r2SCAN meta-GGA predicts that a C₃GeSi₃Sn(11-20) slab in P3m1 (5.1 Å thick film) has a calculated band gap of 0.00 eV.